r²SCAN run on LaRh2Si2 (space group I4/mmm) finished: formation energy per atom = -1.13 eV per atom
GGA-PBEsol run on Co3Cu2Be2Al2 (space group I4/mmm) finished: magnetization M = 0.00 μB per atom
GGA-PBE run on LiPdH3 (space group Pm-3m) finished: magnetization M = 0.00 μB per atom
r²SCAN run on calciotantite (CaTa4O11) finished: ε∞ (r2SCAN) = 4.74
r²SCAN run on SrFe2Al6Si3 (space group P6/mmm) finished: magnetization M = 0.00 μB per atom
the Bethe-Salpeter equation (on r2SCAN's bands) run on MgB4O7 (space group R-3), gap: G0W0 finished: Eb^BSE (lowest singlet exciton) = 1.260 eV, energy of the first bright exciton relative to the lowest singlet exciton = 0.000 meV, energy difference ΔE between the first non-dark singlet state and the lowest singlet state = 0.000 meV, total oscillator strength f_tot of the first bright exciton = 0.47 per nm³, oscillator strength of the first bright exciton along its strongest polarization direction = 0.7 per nm³, singlet–triplet energy gap ΔEST = 351.0 meV
DD-r2SCANH with spin-orbit coupling run on NaIOF4 (space group I4) finished: calculated band gap = 10.55 eV
anisotropic Eliashberg theory in PBEsol run on La3TlO (space group Pm-3m) finished: superconducting critical temperature Tc (anisotropic Migdal–Eliashberg) = 0.0 K